DFT results

Task: estimate the rVV10 result for the point defect Vac_S^0 (site 2 of 4) in monoclinic ordered In0.125Ga0.875Se0.5S0.5 (Pm) (32-atom supercell, elemental reference states).
Answer: defect formation enthalpy ΔH_f 3.0 eV